the copper cadmium gallium telluride CuCd$_{2}$GaTe$_{4}$ [Pmn2$_{1}$] was studied in r2SCAN meta-GGA (remark: doubtful), where its extinction coefficient k at 589 nm equals 0.621.
Within DFT (PBEsol), the hafnium gallium carbide Hf$_{6}$Ga$_{2}$C [P4/mmm] (remark: doubtful: two programs disagree under PBEsol) is found to have an extinction coefficient k at 589 nm of 2.688.
In2AlN2As [P3m1] was studied in LAK, where its extinction coefficient k at 589 nm equals 2.091 and its extinction coefficient k at 193 nm equals 1.617.
Within r2SCAN meta-GGA, TiSe2 [Pbcn] (on the lattice of PbSe2) (remark: doubtful) is found to have an extinction coefficient k at 589 nm of 1.849.
Within DFT (PBEsol), the tantalum phosphide TaP [I4$_{1}$md] ((100) plane strained biaxially by +3%) (remark: doubtful: two programs disagree under PBEsol) is found to have an extinction coefficient k at 589 nm of 2.528.
Within DFT (PBEsol), Mg3HgAg2 [P4/mmm] (remark: doubtful) is found to have an extinction coefficient k at 589 nm of 5.047.
Within r2SCAN meta-GGA, the yttrium lutetium nitride YLuN$_{2}$ [P$\bar{3}$m1] (at p = 4 GPa) (remark: doubtful) is found to have an extinction coefficient k at 589 nm of 0.809.
Within HSE06 hybrid DFT, BrI$_{6}$K [R$\bar{3}$m] (remark: doubtful) is found to have an extinction coefficient k at 589 nm of 0.084.
Within r2SCAN meta-GGA, In4AlP4Sb [Imm2] (at 2 GPa) (remark: doubtful) is found to have an extinction coefficient k at 589 nm of 0.282.
intermetallic AuZn$_{5}$ [F$\bar{4}$3m] was studied in DFT (PBEsol) (remark: doubtful), where its extinction coefficient k at 589 nm equals 6.177.
Within HSE06 hybrid DFT, the titanium cobalt iridium phosphide Ti$_{4}$Co$_{3}$IrP$_{4}$ [P$\bar{4}$3m] (remark: doubtful: two programs disagree under PBEsol) is found to have an extinction coefficient k at 589 nm of 0.003.
Within r2SCAN meta-GGA, the titanium cobalt iridium arsenide Ti$_{4}$Co$_{3}$IrAs$_{4}$ [P$\bar{4}$3m] (remark: doubtful: two programs disagree under PBEsol) is found to have an extinction coefficient k at 589 nm of 0.564.
Within DFT (PBEsol), the lithium cadmium nitride Li$_{4}$CdN$_{2}$ [C2/m] ((0001) plane strained biaxially by -1.2%) (remark: doubtful) is found to have an extinction coefficient k at 589 nm of 0.719.
Within r2SCAN meta-GGA, Ge$_{2}$PbSi$_{5}$ [Pmm2] (at p = 2 GPa) (remark: doubtful) is found to have an extinction coefficient k at 589 nm of 0.714.
intermetallic Hf$_{6}$CoGa$_{2}$ [P$\bar{6}$2m] (at p = 16 GPa) was studied in DFT (PBEsol) (remark: doubtful: two programs disagree under PBEsol), where its extinction coefficient k at 589 nm equals 3.049 and its extinction coefficient k at 193 nm equals 2.403.
ordered Mg$_{0.25}$Cd$_{0.75}$Se$_{0.5}$Te$_{0.5}$ [Cmm2] was studied in TASK (remark: doubtful), where its extinction coefficient k at 589 nm equals 0.001.
AsLaS [Pnma] was studied in DFT (PBEsol) (remark: doubtful), where its extinction coefficient k at 589 nm equals 1.877.
intermetallic YFeGa [P4/nmm] was studied in DFT (PBEsol) (remark: doubtful: two programs disagree under PBEsol), where its extinction coefficient k at 589 nm equals 2.756.
the tungsten silicide W$_{2}$Si [P$\bar{3}$1m] was studied in r2SCAN meta-GGA (remark: doubtful: two programs disagree under PBEsol), where its extinction coefficient k at 589 nm equals 2.336.
ordered Mg$_{0.25}$Hg$_{0.75}$Se$_{0.5}$Te$_{0.5}$ [Cmm2] was studied in mBJ (remark: doubtful), where its extinction coefficient k at 589 nm equals 0.552.
Ta4NbGa3 [I4/mmm] was studied in LAK (remark: doubtful), where its extinction coefficient k at 589 nm equals 3.260.
ordered PbS$_{0.25}$Se$_{0.5}$Te$_{0.25}$ [Cmme] was studied in r2SCAN meta-GGA (remark: doubtful), where its extinction coefficient k at 589 nm equals 1.812.
Within DFT (PBEsol), the titanium tantalum chromium nitride TiTaCr$_{2}$N$_{4}$ [Pmm2] (at p = 4.5 GPa) (remark: doubtful: two programs disagree under PBEsol) is found to have an extinction coefficient k at 589 nm of 3.145 and an extinction coefficient k at 193 nm of 1.764.
Within r2SCAN meta-GGA, the silver copper sulfide Ag$_{3}$CuS$_{2}$ [I4$_{1}$/a] ((001) plane strained biaxially by +1.6%) (remark: doubtful: two programs disagree under PBEsol) is found to have an extinction coefficient k at 589 nm of 0.455.